compound; space group; theory; remark; result
AgCuO2; R-3m; r²SCAN; -; "energy to give off O2 0.99 eV per molecule; mass that the first step gives off as O2 5.2 %"
Ag2TeO4; Fd-3m; r²SCAN; the crystal is unstable; energy to give off O2 -0.66 eV per molecule